DFT results

r²SCAN+rVV10 gives In5As3Te2 [P3m1] a shear modulus G of 18 GPa and a Young's modulus of 48 GPa. r²SCAN+rVV10 predicts that monoclinic AsSBr(10-2) surface [P2_1/c] has an ionisation energy of 6.5 eV. HSE06 predicts that monoclinic Tl2GeO3 [P2_1/c] has a calculated band gap of 3.3 eV. GGA-PBEsol gives rhombohedral Sr4MnO6 [R-3c] a highest magnetic moment on any atom of 2.39 μB, a spontaneous magnetization of 0.00 T and an E(lowest non-FM order) − E(FM) of -5 meV per magnetic atom.